| compound | case | functional | remark | result |
|---|---|---|---|---|
| reaction Rh(cod)(Cp)* → Rh(cyclo[CCH<sub>2</sub>CH<sub>2</sub>CHCHCH<sub>2</sub>CH<sub>2</sub>CH])(Cp)* + H* on Rh(211) | cod: 1,5-cyclooctadiene | r2SCAN+rVV10//rev-vdW-DF2 | the same calculation in rev-vdW-DF2 missed its lab check; an adsorbate's ring lies on the surface, and has nearly left its metal; the slab's lower magnetic state isn't used | activation barrier from the adsorbed reactant 0.33 eV |
| Ir(acac)(CO)<sub>2</sub>(a) → Ir(CH<sub>3</sub>C(O)CC(CH<sub>3</sub>)O)(CO)<sub>2</sub>(a) + H(a) over Ir(211) with 2.2 nm⁻² of preadsorbed Si | 1.82 nm² cell, acac: acetylacetonate | optB88-vdW//rev-vdW-DF2 | the same calculation in rev-vdW-DF2 missed its lab check on clean surfaces' barriers | activation barrier from the adsorbed reactant 0.75 eV; energy of the transition state relative to the gas-phase reactant -2.56 eV |
| the reaction CH3CH(CH3)OH* → CH3C(CH3)OH* + H* on Ru(0001) precovered with 9.8 O per nm² | 1.02 nm² cell | optB88-vdW//rev-vdW-DF2 | the same calculation in rev-vdW-DF2 missed its lab check on clean surfaces' barriers; the barrier may be too high, as the path starts above the reactants' lowest state; the barrier may be too low, as DFT didn't follow the whole path | activation barrier from the adsorbed reactant 1.68 eV; energy of the transition state relative to the gas-phase reactant 0.35 eV |
| dissociation of adsorbed Si<sub>2</sub>H<sub>6</sub> into 2 adsorbed SiH<sub>3</sub> on Mo(321) at a F precoverage of 10.8 nm⁻² | lateral cell area: 1.11 nm² | r2SCAN+rVV10//rev-vdW-DF2 | the same calculation in rev-vdW-DF2 missed its lab check on clean surfaces' barriers; an adsorbate has partly split; an adsorbed state may be short-lived; it may split as it lands; the layer rearranges into a higher form than its reference, and a lower one may exist; the barrier may be too low, as DFT didn't follow the whole path | activation barrier from the adsorbed reactant 0.82 eV |
| reaction Cu(dmap)2* → Cu(dmap)* + dmap* on Al-terminated θ-CuAl2(001) precovered with 21.9 Cu per nm² | 1.83 nm² cell, dmap: 1-dimethylamino-2-propoxide | RPBE//rev-vdW-DF2 | the surface itself rearranges; a bond is so stretched that an adsorbate may be little more than its pieces; the layer has a lower arrangement that the search missed; the saddle has no imaginary mode on a rigid slab; the layer rearranges into a lower form than its reference; the layer is metastable | activation barrier from the adsorbed reactant 0.25 eV |
| reaction NiCp(NO)* → Ni(cyclo[CCHCHCHCH])(NO)* + H* on Al/Ni-terminated NiAl(110) precovered with 6.4 CH3 per nm² | lateral cell area: 0.94 nm² | rev-vdW-DF2 | this method missed its lab check on clean surfaces' barriers; the layer rearranges into a higher form than its reference, and a lower one may exist | activation barrier from the adsorbed reactant 2.23 eV; energy of the transition state relative to the gas-phase reactant 0.59 eV; energy of the transition state less that on the clean surface, both relative to the gas 1.16 eV |
| SiH<sub>3</sub>N(CH<sub>3</sub>)<sub>2</sub>(ads) → N(CH<sub>3</sub>)<sub>2</sub>(ads) + SiH<sub>3</sub>(ads) on NiSi(010) (Ni–Si termination, axis order b < a < c) | - | rev-vdW-DF2 | this method missed its lab check | activation barrier from the adsorbed reactant 0.44 eV; energy of the transition state relative to the gas-phase reactant -1.27 eV |